First-principles data

* gamma-MnSe(10-10) surface, 3.6 Å film: r²SCAN (remark: not the ground state) CBM depth below vacuum 3.50 eV
* BiSbTe3 [R3m], isolated sheet, 1 layer: r2SCAN+D3(BJ) (remark: doubtful) CBM depth below vacuum 4.29 eV
* Mg2GeSe4(101) surface [I-42m], 5.2 Å film: HSE06 CBM depth below vacuum 3.64 eV
* ordered Zr0.75Ti0.25S2, neutral S vacancy (next to 1 Ti and 2 Zr) in a sheet, 36-atom cell: HISS (remark: doubtful) CBM depth below vacuum 4.98 eV
* PtHf2Se3Te3, isolated sheet: r²SCAN CBM depth below vacuum 4.48 eV
* GaMgNO(100) surface [Pca2_1], 14.0 Å film: SOGGA CBM depth below vacuum 3.33 eV
* Cd4HgS4Se [Imm2], (010) surface, 8.3 Å film: TASK CBM depth below vacuum 3.66 eV
* CrNaK2H6(110) surface [Fm-3m], 8.5 Å film: HSE06 CBM depth below vacuum 2.06 eV
* UO2F2, H replacing F in a sheet, 1 in 14: PBEsol+U CBM depth below vacuum 5.04 eV
* Zn2Mg2S3Te(010) surface [Cm], 10.0 Å film: r²SCAN CBM depth below vacuum 3.09 eV
* Al2CuAgSe4(100) surface [I-42m], 8.4 Å film: HSE06 CBM depth below vacuum 4.65 eV
* ordered Mg0.2Cd0.8Se, (010)-oriented slab, about 9 Å thick ({110} on the underlying cubic axes): HSE06 CBM depth below vacuum 3.87 eV
* SbTeCl [P3m1], isolated sheet, 1 layer: PBEsol+D3(BJ) (remark: doubtful) CBM depth below vacuum 4.94 eV
* Cd3Zn2SSe4 [R3m], (11-20) surface, 4.1 Å film: HSE06 CBM depth below vacuum 3.41 eV
* ZnHg2MgTe4(11-20) surface [R3m], 9.0 Å film: r²SCAN CBM depth below vacuum 3.92 eV
* NiPtSr2O6(11-20) surface [R-3], 5.6 Å film: GGA-PBEsol CBM depth below vacuum 4.91 eV
* NiAgO2(001) surface [C2/c], 9.9 Å film: HSE06 (remark: doubtful) CBM depth below vacuum 4.69 eV
* beta-Ge3N4(0001) surface, 7.7 Å film: GGA-PBEsol CBM depth below vacuum 5.14 eV
* ZnSrOTe(11-20) surface [P6_3mc], 10.4 Å film: HISS CBM depth below vacuum 1.89 eV
* GaNaK2As2, (010)-oriented slab, about 7 Å thick, with Rb for the outermost K: HSE06 CBM depth below vacuum 0.99 eV
* SnGe3 [Cmcm], (001) surface, 6.3 Å film, hydrogen-capped: vdW-DF3-opt1 CBM depth below vacuum 3.80 eV
* MoLuO4Cl(001) surface [P-1], 13.0 Å film: mTASK CBM depth below vacuum 4.91 eV
* AlLiSi2O6(001) surface [C2/c], 7.4 Å film: HISS CBM depth below vacuum 2.11 eV
* MnSr2O3Cl(100) surface [P4/nmm], 7.7 Å film: r²SCAN CBM depth below vacuum 3.18 eV